Tc on Ti's site in rutile TiO2 (P42/mnm) (charge -1, spin 1, about D2h symmetry, nucleus: Ti with 6 O at 1.86 to 2.05 Å, 2.84 Å from the atom with the most spin, mean of 2 alike) was studied in r2SCAN on HSE06 geometries (remark: hardly checked against measurements for such a metal; much of the isotropic part may be the PAW potential's error; the orbital term is left out, and may be large; in a test radical the isotropic part was over 25% off the all-electron value), where its isotropic ⁴⁷Ti hyperfine coupling a equals -0.84 MHz.

A Rh atom occupying a Sb lattice site (Rh_Sb) in α-Sb2Te3 (each chemical potential set to the energy per atom of the pure element) was studied in rev-vdW-DF2 with HSE06 band edges (remark: an unsure finite-size correction; not checked against measurements), where its formation energy with Fermi level in mid gap equals -0.05 eV and its most stable charge with Fermi level in mid gap equals 0.00 e.

the reaction SiICH3* → CH3* + SiI* on Mo/Si-terminated tetragonal MoSi2(110) was studied in harmonic transition-state theory on rev-vdW-DF2 (remark: this method missed its lab check on barriers), where its log10 of the forward rate constant in s⁻¹ (200 °C) equals -4.9, its log10 of the forward rate constant in s⁻¹ (300 °C) equals -1.8, its log10 of the forward rate constant in s⁻¹ (400 °C) equals 0.4 and its log10 of the backward rate constant in s⁻¹ (300 °C, per site at unit coverages) equals 1.7.

The reaction La-O + H2 → La-H + H-O of one molecule with one La-O bond in LaAlO3 in the amorphous state (one 2.22 Å bond screened for low product energy, nearest neighbours 6 O for the attacked La and 3 La for the leaving O, whose remaining bonds lie 118° and 127° from this one) was studied in rev-vdW-DF2 on r2SCAN+rVV10 geometries (remark: not checked against measurements; a learned potential made the glass; the search is unsure in glasses with a metal), where its energy of the molecule beside the bond before it reacts (relative to the free gas and the empty glass) equals 0.13 eV.

Within PBEsol on HSE06 geometries, Si on Al's site next to interstitial O in alpha-Al2O3 (R-3c) (charge 0, spin 1/2, about C1 symmetry, nucleus: Al with 6 O at 1.83 to 2.03 Å, 1.85 Å from the atom with the most spin) (remark: this charge is never the stable one) is found to have a quadrupole coupling eQVzz/h of ²⁷Al of 9.37 MHz and a net spin on the atom (in its Voronoi cell) of -0.005 electrons.

Within RPBE + transition-state theory with r2SCAN vibrations, the Si adatom on Si-terminated C11b WSi2(112) (top atoms shifted to the lowest form found in the cut's own cell) (remark: the same calculation in r2SCAN missed its lab check on pure metals' adatoms; this form of the face wouldn't be stable in equilibrium) is found to have a log10 of the defect's own diffusion coefficient in cm²/s at 300 °C (across [11-1]) of -6.4.

oxygen interstitial near the heterointerface of an amorphous HfO2 film on amorphous SiO2 (distance to interface 1 = 6.0 Å, in a-HfO2, CN(O) = 2 at q = +2, CN(Hf) = 3 at q = -2) was studied in HISS (remark: one site in one model; includes a wider rearrangement of the stack; the defect moves or rebonds away from this site; not converged with the cell's size; its depth differs with its charge; the same calculation in HSE06 missed its lab check), where its transition level above valence band of amorphous HfO2 (0/-2) equals 1.99 eV.

Within DFT (r2SCAN), Y substituting for Ru in amorphous Ru80P20 (site average) (remark: this method missed its lab check; a learned potential made the glass; only 1 site gave a value; sites were chosen for an easy hop of the host's atom) is found to have an activation energy of the vacancy hop relative to Ru's own (barrier difference less binding) of -0.51 eV.

Within HSE06 on r2SCAN geometries, a Ga atom (neighbours O at 1.84, 1.85 and 1.86 Å; H at 1.62 Å; nearest metal Zn at 3.01 Å; 1.62 Å from the defect) at an O vacancy holding one H (charge +1; as H on metal; the missing O was bonded to 2 Ga and 1 Zn; nearest metals Ga at 1.7 Å, Zn at 2.0 Å, Ga at 2.9 Å, Zn at 3.1 Å and Ga at 3.4 Å) in amorphous GaZnO_x (Ga/Zn = 1/5) (remark: such values missed their lab check; a learned potential made the glass) is found to have a quadrupole coupling C_Q of ⁷¹Ga of 8.2 MHz and a field-gradient asymmetry η of 0.79.

The recoil ejection of Br from the surface of initially bare Mo(110), then modified (added Br: 10.7 per nm²) (kick along the outward normal to the Br atom, which has 1 Br-Mo bond to the surface and is outermost, 0.84 nm² cell at 0 K, one trajectory after a recoil of 2.502 eV) was studied in r2SCAN molecular dynamics (remark: the fragment may still share charge with the slab where its flight was stopped), where its magnetic moment within the Br's atomic spheres (at 23.08 fs) equals 0.00 μB, its magnetic moment within the Br's atomic spheres (at 43.15 fs) equals 0.00 μB, its magnetic moment within the Br's atomic spheres (at 69.83 fs) equals 0.00 μB, its magnetic moment within the Br's atomic spheres (at 100.22 fs) equals 0.00 μB, its magnetic moment within the Br's atomic spheres (at 128.87 fs) equals 0.00 μB and its magnetic moment within the Br's atomic spheres (at 164.87 fs) equals 0.31 μB.

Within r2SCAN with half a core hole, an O atom (neighbours Zn at 1.87 Å (which has 4 O), Zn at 2.01 Å (4 O), Zn at 2.01 Å (4 O), Zn at 2.08 Å (4 O)) in amorphous GaZnO_x (Ga/Zn = 1/1) (quench 8, defect-free, rearranged to lower energy, 1 eV broadening, energies calibrated to expt. ZnO peak) (remark: not checked against measurements; a learned potential made the glass) is found to have a peak cross-section of the O K-edge absorption (1st of 3 peaks) of 1.09 Mb, a peak cross-section of the O K-edge absorption (2nd of 3 peaks) of 0.93 Mb and a peak cross-section of the O K-edge absorption (3rd of 3 peaks) of 0.59 Mb.

Within r2SCAN ΔSCF on r2SCAN+rVV10 geometries, an O atom (bonded to H and C, and to 2 Ta of the surface) of intact adsorbed EtOH on bare Ta(110) (coverage 0.81 per nm²) (remark: at best metastable, as a reacted form is lower) is found to have a core-level O 1s binding energy (from the Fermi level, calibrated to one measured line) of 533.74 eV.

Within binary-encounter-Bethe (BEB) theory on G0W0 levels//ωB97X-D3(BJ), gaseous SnMe3Et (name: ethyltrimethyltin) (remark: not checked against measurements) is found to have a total electron-impact ionization cross section at 70 eV of 20.5 Å², a total electron-impact ionization cross section at 100 eV of 19.5 Å², a total electron-impact ionization cross section at 200 eV of 14.9 Å², a total electron-impact ionization cross section at 500 eV of 8.52 Å² and a total electron-impact ionization cross section at 1000 eV of 5.10 Å².

A Ge atom occupying a La lattice site (Ge_La) in hexagonal La2O3 (#164) (charge -2, spin 1/2, about C1 symmetry, nucleus: Ge with 2 O at 1.94 to 1.98 Å and 1 La at 3.25 Å, part of the defect and with the most spin) was studied in r2SCAN on HSE06 geometries (remark: this charge is never the stable one), where its net spin on the atom (in its Voronoi cell) equals 0.481 electrons.

Within PW6B95-D3(BJ)//ωB97X-D3(BJ), the reactant complex of the gas-phase protolysis SnCl2 + CH3CH2OH → Sn(CH3CH2O)Cl + HCl (singlet) (remark: not checked against measurements) is found to have an enthalpy at 298 K relative to the separated reactants of -73.1 kJ/mol.

Within a mean-field microkinetic model on r2SCAN+rVV10//rev-vdW-DF2 (worse than guessing on published processes), thermal ALD of Ni on Ni(111) using nickelocene followed by O2 and then NH3 (doses: 10 Pa for 2 s then 100 Pa for 10 s then 100 Pa for 10 s, with 5 s purges) (remark: this model missed its lab check; the model has no sink for the precursor's carbon, so any that stays limits growth; saturation is unsure, as dense layers rebuild the surface; self-limited growth) is found to have a net Ni growth per cycle (300 °C) of 1.7 atoms/nm² and a net Ni growth per cycle (400 °C) of 1.7 atoms/nm².

Within DFT (r2SCAN), Ar on Al's site near Al on Cu's site in CuAl2 (#140) (remark: not checked against measurements) is found to have a formation energy relative to that of off-center Ar on Cu's site of -1.60 eV.

Within DD-r2SCAN, La on Ca's site in CaF2 (Fm-3m) (net spin 0 μB at charge +1 and 1 μB at charge 0) (remark: such values missed their lab check) is found to have a relaxation energy (charge +1, from the geometry of charge 0) of 1.72 eV, a Huang Rhys factor (charge +1, from the geometry of charge 0) of 42, an effective phonon energy (charge +1, along the +1/0 configuration coordinate) of 36 meV, a relaxation energy (charge 0, from the geometry of charge +1) of 1.55 eV, a Huang Rhys factor (charge 0, from the geometry of charge +1) of 37 and an effective phonon energy (charge 0, along the +1/0 configuration coordinate) of 36 meV.

Within RPBE on r2SCAN geometries, a Re atom occupying a Si lattice site (Re_Si) in Ni2Si (#62) (Δμi ≤ 0 and vacancy E_f ≥ 0 as the only bounds on the rich limits, no limits from other compounds) (remark: not checked against measurements) is found to have a solution energy (Ni-rich, Re from bulk Re) of 1.64 eV and a solution energy (Si-rich, Re from bulk Re) of 3.18 eV.

An O atom (bonded to 1 Ga and 3 Zn; 3.19 Å from the defect) at interstitial H (charge -1; as H on metal; nearest metals Zn at 1.6 Å, Zn at 1.7 Å, Zn at 2.9 Å, Zn at 3.1 Å and Ga at 3.2 Å) in amorphous GaZnO_x (Ga/Zn = 1/2) was studied in DFT (r2SCAN) (remark: such values missed their lab check; a learned potential made the glass; usually not the lowest form at this charge; the sign means little, as η is near 1), where its quadrupole coupling C_Q of ¹⁷O equals -2.40 MHz and its field-gradient asymmetry η equals 0.92.

Within r2SCAN+rVV10, the reaction O-Sn(NMe2)3* + O3 → O-Sn(NMe2)2(NMeCH2-OOOH)* (oxidant's insertion; following O-H* + Sn(NMe2)4 → O-Sn(NMe2)3* + HNMe2; the grafted Sn is bonded to one O and one OH of the surface) on hydroxylated rutile-phase SnO2(110) bearing 4.7 terminal and 4.7 bridging OH groups per nm² (A = 1.29 nm² per surface cell) (remark: sensitive to the slab's thickness; the starting surface has a lower form) is found to have a zero-point correction to the activation barrier (from an intermediate) of 0.01 eV, a zero-point correction to the transition-state energy (relative to the separated reactants) of -0.08 eV and a zero-point correction to the reaction energy (from the separated reactants to the product) of 0.15 eV.

a 6-atom Al cluster on bare CoSi2(111), ending in a Si-Co-Si trilayer (adsorbed without reacting with the surface) was studied in RPBE (remark: the same calculation in r2SCAN+rVV10 missed its lab check; a larger cell may hold a lower, longer shape), where its energy of the heaped or upright form less the flat-lying form equals 0.89 eV.

Within DFT-PBEsol, the band of the Ga-C stretch of CH3 bonded to Ga (one mode per cell) at the reacting site after the step AlMe2* → AlMe* + Me* (earlier: AlMe3 monomer dissociates at its bond to Me) on bare surface of amorphous InGaZnO4 (in-plane cell area of 1.2 nm²) (remark: not checked against measurements; one small patch, and a learned potential made the glass; the product may have lower forms) is found to have an infrared intensity (per cell, field normal to the surface) of 4.7 km/mol.

the reactant complex of the gas-phase oxidative addition Rh(C2H4)(acac) + CH3OH → RhH(C2H4)(CH3O)(acac) (singlet; acac: acetylacetonate) was studied in PW6B95-D3(BJ)//ωB97X-D3(BJ) (remark: not checked against measurements), where its enthalpy at 298 K relative to the separated reactants equals -95.1 kJ/mol.

Within ωB97M-V/SMD//B3LYP-D4, the solute Ge(GeH3)2(OH)-OGeH3 in liquid H2O (reactant state, dash marks the bond to be attacked) is found to have a Ge-O Wiberg bond order (bond to the leaving group) of 0.76, an intrinsic atomic orbital charge on the central Ge of 0.92 e, an intrinsic atomic orbital charge on the leaving O of -0.95 e, a HOMO energy of -9.045 eV and a LUMO energy (may be a diffuse state) of 0.927 eV.

An Y–Al defect pair (Y_Hf–Al_Hf) in HfZrO4 (#7) (polar orthorhombic phase, Hf and Zr in alternate (001) planes, charge -1, spin 1/2, about C1 symmetry, nucleus: Y with 7 O at 2.14 to 2.56 Å, part of the defect, 2.56 Å from the atom with the most spin) was studied in DD-PBE0 on HSE06 geometries (remark: this charge is never the stable one; the isotropic part lacks core polarization), where its isotropic ⁸⁹Y hyperfine coupling a equals -0.07 MHz and its axial ⁸⁹Y hyperfine coupling b (A∥ = a + 2b) equals -0.95 MHz.

Within hybrid DFT (HSE06), a C–C defect pair (C_B–C_B) in zincblende BN (lowest formation energy configuration for each q) (remark: not checked against measurements) is found to have a lowest principal value of the elastic dipole (positive if it expands the crystal) (charge +1, Fermi level at the valence band top) of -8.1 eV, a middle principal value of the elastic dipole (positive if it expands the crystal) (charge +1, Fermi level at the valence band top) of -7.7 eV and a highest principal value of the elastic dipole (positive if it expands the crystal) (charge +1, Fermi level at the valence band top) of 14.6 eV.

An Y–F defect pair (Y_Ge–F_O) in hexagonal GeO2 (charge -1, spin 1/2, about C1 symmetry, nucleus: Ge with 3 O at 1.77 to 1.79 Å, with the most spin) was studied in hybrid DFT (HSE06) (remark: this charge is never the stable one; the isotropic part lacks core polarization), where its isotropic ⁷³Ge hyperfine coupling a equals -642 MHz and its axial ⁷³Ge hyperfine coupling b (A∥ = a + 2b) equals -17.7 MHz.

An O atom (bonded to 2 In and 2 Zn at 2.04 to 2.24 Å) in amorphous InZnO_x (In/Zn = 2/1) (quenched sample no. 7, free of defects) was studied in HSE06 on r2SCAN geometries (remark: such values missed their lab check; a learned potential made the glass), where its quadrupole coupling C_Q of ¹⁷O equals 1.85 MHz.

Br atom transfer from adsorbed MoOBr4 to the Si-terminated Mo5Si3(110) surface, leaving MoOBr3* was studied in rev-vdW-DF2, where its Mo-Br distance in the transition state (breaking bond) equals 3.16 Å, its magnitude of the transition state's imaginary frequency (rigid slab) equals 61 cm-1, its net Bader charge on the adsorbate in the transition state equals -1.97 e and its zero-point correction to the forward barrier equals -0.01 eV.

Within ωB97M-V/SMD//B3LYP-D4 with no outer waters and a literature proton hydration energy, the acid dissociation [Au(HSO4)(OH)(H2O)2]⁺ ⇌ [Au(SO4)(OH)(H2O)2] + H⁺ in water (ligand, in any protonation state: sulfate) (remark: this method missed its lab check; the method's mean absolute error on like measurements is 4.1 log units) is found to have a pKa at 25 °C of -11.0 and a standard Gibbs energy of reaction at 25 °C of -62.9 kJ/mol.

Within rev-vdW-DF2 on r2SCAN+rVV10 geometries, one Zr adatom on free-standing 1L 1H-MoS2 with one substitutional Re (Re_Mo) (remark: the same calculation in r2SCAN+rVV10 missed its lab check) is found to have an energy relative to the free atom (at the transition state for passing through) of -1.95 eV and an energy relative to an adatom on the pristine sheet (at the transition state for passing through) of 1.45 eV.